Calculated properties

CdTe (space group F-43m) doped with 4.5×10²⁰ cm⁻³ Cu occupying 3.12% of the Cd sublattice, non-SOC calculation, ordered array of charge-neutral dopants, undoped r2SCAN+rVV10 cell parameters by r²SCAN (remark: the same calculation in HSE06 missed its lab check) -> theoretical hole-induced band gap change in the pristine host (jellium model, equal carrier density) 0.014 eV, optical band gap widening (undoped host, same hole concentration, jellium background) 0.261 eV, m*_h,opt of the undoped host at matched carrier density with jellium compensation 0.617 m_e, ħω_p (unscreened, undoped host with jellium background, equal hole density) 1.00 eV
C_N near the Al2O3/GaN(0001) interface, in the GaN, 6.1 Å away from interface 2 with Al2O3, nitrogen face (000-1) by HSE06 (remark: one site in one model; shallow levels aren't counted) -> most stable defect charge state with the Fermi energy at the valence-band maximum of GaN 1 e, q (E_F at GaN CBM) -1 e
near-interfacial O_i defect in an a-HfO2/a-InGaZnO4 stack, distance 0.0 Å into a-HfO2 from interface 1, bonding: 2 O (q = +2), 1 Ga + 1 Hf + 1 Zn (q = -2) by HSE06 (remark: one site in one model; the defect moves or rebonds away from this site) -> net spin magnetic moment in charge state -1 1 μB, O–Zn bond length, the shortest bond of the O atom, in charge state -1 1.975 Å, IAO charge of the O atom, charge state -1 -0.78 e, largest local magnetic moment by Hirshfeld analysis, on O, charge state -1 0.66 μB
bare bixbyite Y2O3(111), etch step CH3Cl(g) → CH3 (on 1 O) + Cl (on 3 Y) (CH3Cl breaking its C-Cl bond), 1.94 nm² cell by transition-state theory on r²SCAN+rVV10 (remark: not checked against measurements; a lower path may exist) -> log10 of the rate of passage through the TS in s⁻¹ per free site from the gas-phase reactant at 1 Torr and 250 °C -2.3, log10 of the rate of passage through the TS in s⁻¹ per free site from the gas-phase reactant at 1 Torr and 600 °C -0.1, log10 of the rate constant in s⁻¹ for passage from the adsorbed state through the TS at 25 °C -10.2, log10 of the rate constant in s⁻¹ for passage from the adsorbed state through the TS at 250 °C -0.4, log10 of the rate constant in s⁻¹ for passage from the adsorbed state through the TS at 600 °C 4.9
hydrogenated amorphous silicon carbide (SiC:H) with 42% H (modelled as Si40C44H60), reaction Si-Si + H2S → Si-SH + H-Si of one molecule with one Si-Si bond, at one 2.39 Å bond picked for a low product, with the attacked Si bonded to 2 C and 2 Si, and the leaving Si to 1 H, 2 C and 1 Si at angles of 98°, 116° and 116° to the bond, in the product by r²SCAN+rVV10 (remark: the glass is a bond-switching model) -> net Bader charge of the silicon atom under attack 1.98 e, AIM charge on the departing silicon atom 2.72 e, Bader charge of the sulfur from the molecule -0.63 e, Bader charge of the transferred hydrogen -0.68 e
amorphous GeSe2, one H2O molecule by transition-state theory on PBE0-D3(BJ) on r²SCAN+rVV10 geometries (remark: not checked against measurements; a learned potential made the glass; uncertain by an order of magnitude or more; a real film may be far more permeable; in some cells a lower path may be missing, or the top is approximate, as no saddle converged, or one of the path's saddles is unconfirmed, so the barrier may be too low) -> log10 permeability in mol/(m s Pa) at 200 °C (dilute-gas limit, median of 5 cells) -15.4, log10 permeability in mol/(m s Pa) at 400 °C (dilute-gas limit, median of 5 cells) -15.2
aqueous GeH(SiH3)2-OH + HF2⁻ reaction (Ge–O cleavage, SiGe cluster model), plus 3 explicit H2O, etchant conc. 1 M, proceeding associatively by PBE0-D3(BJ)/SMD//B3LYP-D4 (remark: this method missed its lab check) -> Gibbs free energy of the reactant complex relative to the separated reactants at 25 °C 19.8 kJ/mol, ΔG of the first intermediate (adduct) vs. separated reactants at 25 °C 38.9 kJ/mol, G_rel of the 2nd TS (2 H transfers, T = 25 °C, zero at isolated reactants) 47.5 kJ/mol, G(INT2, adduct) − G(separated reactants) at 25 °C 27.1 kJ/mol, G_rel of the product complex (25 °C, reference: infinitely separated reactants) 18.8 kJ/mol
Ni2Al3 (P-3m1), Sn migration by the vacancy mechanism, starting from Sn on Ni's site and a vacancy of Ni, whose lowest pair has Sn moved to Al's site by r²SCAN -> Sn magnetic moment in the lowest-energy configuration 0 μB, defect relaxation volume in the ground state 11.2 Å3, shortest Sn-Ni distance in the lowest-energy state 2.68 Å, shortest Sn-Al distance in the lowest-energy state 2.73 Å
monoclinic ZrO2 (P21/c, No. 14), pair made of a Ca dopant on a Zr site and a Ta dopant on a Zr site (CaZr–TaZr), charge -2, spin 1/2, about C1 symmetry, nucleus: Zr with 7 O at 2.06 to 2.27 Å, 3.43 Å from the atom with the most spin by PBEsol on HSE06 geometries -> local spin population from Voronoi analysis 0.020 electrons
SiO2 on Si0.5Ge0.5(001) strained to the silicon lattice, Si dangling bond (backed by two Si and one Ge, a model of the Pb1 centre) near the interface, 1.0 Å into the Si0.5Ge0.5 from interface 1, total charge 0, reaction: Si• + HF → Si-F + H by RPBE (remark: one path at one site in one model; not checked against measurements) -> reaction energy for infinitely separated reactants and products 0.89 eV
a-InGaZnO (In:Ga:Zn = 4:1:1), O atom (bonded to 2 In and 1 Zn; to 2 In, 1 Ga and 1 Zn without the defect; 3.16 Å from the defect) at interstitial H (charge +1; as a hydroxyl; nearest metals Ga at 2.7 Å, Ga at 2.7 Å, In at 2.8 Å, In at 2.8 Å and In at 3.0 Å) by r²SCAN (remark: not checked against measurements; a learned potential made the glass; without the cell's charged background, about 0.2 eV higher per unit of positive charge; with the core hole its sign may differ) -> ΔE_B(O 1s, initial state) with respect to the pristine-film O average -0.48 eV, O 1s binding energy shift in the initial-state approximation, relative to the same atom without the defect -0.47 eV
wurtzite CdS (P63mc) with Al on 2.78% of the Cd sites (5.5×10²⁰ cm⁻³), periodic array of neutral dopants, at the undoped r2SCAN+rVV10 lattice, no spin-orbit coupling by TASK on r²SCAN geometries (remark: not checked against measurements) -> Fermi energy measured from the bottom of the conduction band 0.813 eV
hydroxylated monoclinic HfO2(-111), with 2.3 terminal OH, 2.3 bridging OH and 2.3 H2O per nm², reaction O-H* + ZnEt2 → O-ZnEt* + C2H6 (first ligand exchange), 1.31 nm² cell by ωB97M-V//r²SCAN+rVV10 (remark: not checked against measurements) -> reactant adsorption energy (negative if bound) -1.11 eV, energy change from the separated reactants to the separated products, at the energetically preferred site found -2.00 eV
transition state of the gas-phase protolysis SiH(N(CH3)2)3 + CH3SH → SiH(N(CH3)2)2(SCH3) + HN(CH3)2, along the singlet reaction coordinate by ωB97X-D3(BJ) -> magnitude of the imaginary vibrational frequency 100 cm⁻¹, Hirshfeld fragment charge (first reactant) 0.35 e
amorphous ternary oxide containing indium and gallium in a mole ratio of 1 to 5, 14 O atoms (those within 4 Å of the defect) at an O vacancy holding one H (charge -1; as H on metal; the missing O was bonded to 1 In and 2 Ga; nearest metals Ga at 1.4 Å, Ga at 1.6 Å, In at 2.4 Å, Ga at 2.8 Å and Ga at 3.4 Å) by r²SCAN (remark: not checked against measurements; a learned potential made the glass; metals trap two of the electrons, and in HSE06 such forms are almost never as stable as charge +1; without the cell's charged background, about 0.2 eV higher per unit of positive charge) -> average initial-state O 1s core-level binding energy shift relative to the same atoms in the defect-free structure -0.06 eV
amorphous ternary oxide containing indium and gallium in a mole ratio of 1 to 2, O atom (bonded to 2 In and 1 Ga; 1.96 Å from the defect) at interstitial H (charge -1; as a hydroxyl; nearest metals Ga at 2.5 Å, Ga at 2.6 Å, In at 2.8 Å, In at 3.0 Å and In at 3.1 Å) by HSE06 on r²SCAN geometries (remark: such values missed their lab check; a learned potential made the glass; metals trap two of the electrons, and in HSE06 such forms are almost never as stable as charge +1; includes a lasting rearrangement of the glass) -> nuclear quadrupole coupling constant C_Q of ¹⁷O 5.64 MHz
the reaction Al(N(CH3)2)* + H* → Al* + HN(CH3)2* on Al/Ru-terminated RuAl(110) by r²SCAN+rVV10//rev-vdW-DF2 (remark: the same calculation in rev-vdW-DF2 missed its lab check; the saddle is only one stage's, and another may be higher; DFT didn't follow the whole path; the slab's lower magnetic state isn't used) -> E_TS − E_IS, with the reactants adsorbed separately as the initial state 1.48 eV
V–O bond cleavage in VO(OH)2-OVO(OH)2 (a cluster model of V2O5) by H2O2 in aqueous solution with the reagent's O–O bond left intact, explicit solvation by 3 further H2O, 1 mol dm⁻³ etchant, mechanism in which the metal first coordinates the new ligand by ωB97M-V/SMD//B3LYP-D4 (remark: this method missed its lab check; the change with temperature is unreliable; the metal has fewer neighbors than in many solids, so may react far more easily than its film; the metal may hold too few waters; ωB97M-V's barriers on metals are below measured ones; forms with a further bridge, which can be much lower, were left out) -> per-bond log10 TST rate (rate in s⁻¹) for 1 M etchant at T = 80 °C 4.8
gas-phase formation of MoH2(O)2 and HI from MoH(O)2I and H2 by protonolysis by ωB97X-D3(BJ) -> 298 K reaction entropy at 1 bar 16.8 J/(mol K), ZPE contribution to the enthalpy of reaction 3.7 kJ/mol
Al3Os2 (I4/mmm, No. 139), isolated 1.27 nm thick (101) slab, atomic layers: 21, termination: Al on both faces, as-cut spacing to next Al layer: 0.59 Å by r²SCAN (remark: this method missed its lab check on elements' work functions; magnetic here, unlike the bulk, perhaps spuriously) -> WF 3.92 eV
GaAs (F-43m), ordered alloy with Bi on 1 of 8 As sites, neutral Ga8As7Bi cell of symmetry F-43m, in tension along [111], other stresses relaxed by r²SCAN -> length of the most stretched Ga–As bond at 12.5% tensile strain 2.825 Å, length of the most stretched Ga–As bond at 15% tensile strain 2.966 Å, length of the most stretched Ga–As bond at 16.2% tensile strain 3.033 Å, length of the most stretched Ga–As bond at 17.5% tensile strain 3.228 Å
anatase TiO2/GeO2 (001) superlattice, 5/1 cation-plane stacking, zero stress, I-4m2, ideal anatase axes a ≤ b by LDA (remark: the same calculation in r2SCAN+rVV10 missed its lab check) -> soft-mode frequency along the a axis 255 cm⁻¹, polar soft-mode frequency ω_SM along b 255 cm⁻¹, soft-mode frequency (E ∥ c) 388 cm⁻¹, Δε_soft/ε_ion along a 0.50, soft-mode fraction of the ionic dielectric constant along b 0.50, soft-mode fraction of the ionic dielectric constant along c 0.22
cleavage of the Mo–O bond by H3PO4 in water for the MoO2(OH)-OMoO2OH cluster model of MoO3, explicit solvation by 3 further H2O, 1 mol dm⁻³ etchant, mechanism in which the metal first coordinates the new ligand by LC-ωPBE-D3(BJ)/SMD//B3LYP-D4 (remark: this method missed its lab check; includes the metal's uptake of water; the metal may hold too few waters; forms with a further bridge, which can be much lower, were left out) -> Gibbs free energy of the first transition state (Mo-O bond formation and H transfer) relative to the separated reactants at 25 °C 15.2 kJ/mol, free energy at 25 °C of the intermediate with the bond unbroken and a new non-aqua ligand on the metal centre, relative to the isolated reactants -18.4 kJ/mol, relative free energy of TS2 at 25 °C (Mo-O cleavage, separated reactants taken as zero) 16.3 kJ/mol, G_rel of the product complex (25 °C, reference: infinitely separated reactants) -4.1 kJ/mol
the reaction Si2Cl6* → SiCl2SiCl3* + Cl* on Si-terminated tetragonal MoSi2(112) precovered with 16.9 Si per nm², 1.24 nm² cell by optB88-vdW//rev-vdW-DF2 (remark: the same calculation in rev-vdW-DF2 missed its lab check on clean surfaces' barriers; the layer has a lower arrangement that the search missed; the surface itself rearranges; counts from the reactant's rearranged layer; DFT didn't follow the whole path; the clean surface's value is doubtful) -> transition-state energy relative to that on the clean surface, both referenced to the gas phase -0.14 eV
amorphous ternary oxide containing gallium and zinc in a mole ratio of 1 to 1, O atom (neighbours Ga at 1.80 Å (which has 4 O), Zn at 1.95 Å (4 O), Zn at 1.98 Å (4 O); 3.4 Å from the defect) at an O vacancy (charge 0; the missing O was bonded to 2 Ga and 1 Zn; nearest metals Ga at 1.5 Å, Ga at 1.7 Å, Zn at 2.5 Å, Ga at 3.5 Å and Ga at 3.8 Å) by r²SCAN (remark: not checked against measurements; a learned potential made the glass; with the core hole its sign may differ) -> ΔE_B(O 1s, initial state) with respect to the pristine-film O average -0.01 eV, O 1s binding energy shift in the initial-state approximation, relative to the same atom without the defect -0.56 eV
AlTi2C (P63/mmc, No. 194), Cd diffusion via vacancies, occupying the Al lattice site, associated with a missing Al atom by r²SCAN (remark: not checked against measurements; activation energies built on it missed their lab check) -> migration barrier within the (001) plane 0.85 eV, E_saddle,max (solute hops) − E_min (solute–vacancy pair) 0.59 eV
Ru (P63/mmc, No. 194), random distribution of Zr on the Ru sublattice, c = 6.2/100 per lattice site by LDA on PBEsol geometries -> DOS at E_F 0.83 states/(eV atom)
H2O2-mediated oxidation of the Si-Si bond of SiH3-SiH3 (cluster model for Si) in water, 6 extra explicit H2O, [etchant] = 1 M, one-step oxidation, not the lowest path found by r²SCAN-D4/SMD//B3LYP-D4 (remark: this method missed its lab check) -> ΔG‡(25 °C, largest rise from reactants or any earlier minimum) 75.2 kJ/mol
solution-phase equilibrium [Te(C6H5O7)(OH)4]⁻ ⇄ [TeO(C6H5O7)(OH)3]²⁻ + H⁺ (solvent: water), ligand, in any protonation state: citrate by ωB97M-V/SMD//B3LYP-D4 with 12 explicit outer waters (remark: this method missed its lab check; the method's mean absolute error on like measurements is 1.6 log units) -> acid dissociation constant (pKa) at 25 °C 2.5, standard reaction Gibbs energy at 25 °C 14.2 kJ/mol
a-InGaZnO (In:Ga:Zn = 2:3:1), O atom (bonded to 1 In, 2 Ga and 1 Zn; 3.31 Å from the defect) at an O vacancy (charge +2; the missing O was bonded to 1 In, 1 Ga and 1 Zn; nearest metals Zn at 1.7 Å, Ga at 1.9 Å, In at 2.3 Å, Ga at 3.5 Å and Ga at 3.8 Å) by r²SCAN (remark: not checked against measurements; a learned potential made the glass; without the cell's charged background, about 0.2 eV higher per unit of positive charge; with the core hole its sign may differ) -> ΔE_B(O 1s, initial state) with respect to the pristine-film O average 1.07 eV, O 1s binding energy shift in the initial-state approximation, relative to the same atom without the defect 0.40 eV
H-capped Si(111) (one H per first-layer Si) functionalized with 0.9 I per nm² by displacement of H, recoil ejection of I from the surface, 1.15 nm² slab at 0 K, outermost I launched along the outward normal, 1 bond to substrate Si by r²SCAN molecular dynamics (remark: not checked against measurements) -> estimated final outward KE of ejected I following a recoil of 4.247 eV 0.19 eV, estimated final outward KE of ejected I following a recoil of 4.641 eV 0.68 eV
AlCu (C2/m, No. 12), F interstitial (F_i), one Cu displaced off-site, unit-cell angle β = 125° by PBEsol (remark: not checked against measurements; a lower pair with a displaced host atom isn't counted) -> formation energy relative to the most stable F site in the extreme Cu-rich limit, where a native defect has zero formation energy 0.12 eV, formation energy relative to the most stable F site in the extreme Al-rich limit, where a native defect has zero formation energy 0.58 eV, ΔE_f relative to the most stable F site (midpoint chemical potentials) 0.35 eV